First-principles data

r2SCAN shifted to the HSE06 gap predicts that GdTb(PO₄)₂ (I4̄m2) (remark: 4f levels left out) has an onset of direct absorption at 1 per μm of 7.88 eV, a calculated onset above band gap of 0.14 eV, an onset of direct absorption at 10 per μm of 9.38 eV, a direct absorption at 589 nm of 0.00 per μm and an efficiency of an ideal solar cell 0.5 μm thick by direct absorption of 0.0 %.